Simulation summary

Formula  Space group  System  Functional  Density of states within about 0.4 eV of the Fermi level [states/eV per atom]
HfSe₂Te₄Zr₂  P1, #1  As(Te) center (site 1 of 4), 1 out of 16  MGGAC  0.150
La₂NTe  Cccm, #66  Br(Te) center, 1 out of 8  BEEF-vdW  0.557
Sc10Sb3Te3  P-62m  Lu substituting for Sc (next to 3 Sb, 2 Sc and 3 Te), 1 in 20  HSE  0.578
Y2CoNiB2N2  P-4m2  neutral B-on-N antisite, 32-atom cell  HSE12s  0.227
MoTa  P4mm, #99  neutral V(Ta) center (next to 8 Mo), periodic cell with 24 atoms  r²SCAN  0.805
As₄La₂MgPd₃  P4̄m2, #115  neutral V(La) center, periodic cell with 40 atoms  N12-SX  0.279
Mo₃W₄  R3m, #160  -  r²SCAN+SOC  0.485
AgCaPt₄  F4̄3m, #216  neutral Ag(Pt) center, periodic cell with 24 atoms  GGA-PBEsol  0.552